Calculated properties

PBE run on ordered InP0.8As0.2(1 0 0) (space group I-4m2), 4.2 Å thick film finished: electron affinity = 3.6 eV
MS2 run on In2GaAlAs4(0 1 0) (space group Cm), 6.3 Å thick film finished: electron affinity = 4.7 eV
LDA run on InGaPAs(11-20) (space group R3m), 6.1 Å thick film finished: electron affinity = 5.0 eV
RPBE run on wurtzite GaAs(11-20) (space group P63mc), 12.2 Å thick film finished: electron affinity = 3.6 eV [experiment: GaAs (F-43m): electron affinity 4.07 eV (300 K)]
PBE run on Ga4TeSeS2, nanosheet (remark: doubtful) finished: electron affinity = 3.9 eV
PBEsol run on SnScSbTe4, sheet finished: electron affinity = 4.3 eV
PBEsol+D3(BJ) run on 4H-SnS2, nanosheet, number of layers: 1 finished: electron affinity = 5.2 eV [experiment: SnS2 (P-3m1): electron affinity 4.16 eV (single crystal, 300 K, slight surface contamination, possible band bending, XPS and IPES)]
HSE06@PBE run on BiSb3Se2Te4, nanosheet finished: electron affinity = 4.1 eV
LDA run on Ge4SSeTe2 (space group Pm), sheet, 2 layers (remark: doubtful) finished: electron affinity = 4.4 eV
PBEsol run on rhombohedral In2O3(0001), 4.8 Å thick film finished: electron affinity = 4.4 eV [experiment: In2O3 (Ia-3): electron affinity 4.45 eV]
PBE run on MgCd2Te3 (space group P3m1), (11-20) surface, 7.0 Å film finished: electron affinity = 3.7 eV
WC run on diamond cubic Si(0 0 1), hydrogen-terminated film, 5.5 Å thick finished: electron affinity = 3.4 eV